Computed values

OH-terminated amorphous SiO2 (4.1 OH nm⁻²), reaction O-[C6H15Si]* + Hf(NMe2)4 → O-Hf(NMe2)3* + [C6H15Si]NMe2 (Hf(NMe2)4 = tetrakis(dimethylamido)hafnium) at a full inhibitor layer of butyl(dimethylamino)dimethylsilane (bound by SiMe2(nBu)(NMe2) + H* → SiC6H15* + C2H7N; 2.1 per nm²), 1.45 nm² cell by optB88-vdW//r2SCAN+rVV10 (remark: not checked against measurements; from a constrained structure, not a true saddle; one patch of a glass that a learned potential made; the slab has a lower form; the true top may be higher) => transition-state energy (relative to the separated reactants) 0.82 eV, activation barrier (from the adsorbed state) 1.99 eV
a-Si3N4 with 4.3 NH2/nm² and 4.3 NH/nm², reaction N-H* + Ru(tmm)(CO)3 → N-Ru(CO)3(tmm·H)* (Ru(tmm)(CO)3 = tricarbonyl(trimethylenemethane)ruthenium) at a full inhibitor layer of butylamine (bound by BuNH2 → C4H11N*; 1.7 per nm²), less one molecule per cell,, 1.16 nm² cell by ωB97M-V//r2SCAN+rVV10 (remark: not checked against measurements; a lower path may exist; from a constrained structure, not a true saddle; its edge-sharing tetrahedra may be unusually reactive; one patch of a glass that a learned potential made; the slab has a lower form; the true top may be higher) => transition-state energy (relative to the separated reactants) 0.42 eV, activation barrier (from the adsorbed state) 1.23 eV, shift of the transition-state energy by the inhibitor (inhibited less uninhibited surface, each at its best site) -0.13 eV
OH-terminated amorphous Al2O3 (7.2 OH nm⁻²), reaction W(CO)6 → W(CO)5* + CO, 1.11 nm² cell by HSE06-D3(BJ)//r2SCAN+rVV10 (remark: r2SCAN+rVV10 missed its lab check on barriers; one patch of a glass that a learned potential made; other bonds change too; the slab has a lower form) => transition-state energy (relative to the separated reactants) 0.47 eV
clean tungsten (110) surface, reaction HfCp(NMe2)3 → C11H22HfN3* + H* (by C-H scission; HfCp(NMe2)3 = (cyclopentadienyl)tris(dimethylamido)hafnium) at a full inhibitor layer of methanethiol (bound by MeSH → CH3S* + ½ H2; 8.1 per nm²), less one molecule per cell,, 1.48 nm² cell by rev-vdW-DF2//r2SCAN+rVV10 (remark: not checked against measurements; an unconfirmed saddle; the reference layer relaxed to a lower form) => transition-state energy (relative to the separated reactants) 1.80 eV, shift of the transition-state energy by the inhibitor (inhibited less uninhibited surface, each at its best site) 4.47 eV
clean ruthenium (0001) surface, reaction CoCp(CO)2 → CoCp(CO)2* (between the inhibitors; CoCp(CO)2 = dicarbonyl(cyclopentadienyl)cobalt) at a full inhibitor layer of (dimethylamino)trimethylsilane (bound by SiMe3(NMe2) → SiC5H14N* + ½ H2; 1.9 per nm²), 1.57 nm² cell by rev-vdW-DF2//r2SCAN+rVV10 (remark: not checked against measurements; the inhibitors move aside, over an unknown barrier; the top may be a constrained point on the way into the layer) => transition-state energy (relative to the separated reactants) 0.69 eV, activation barrier (from the adsorbed state) 1.02 eV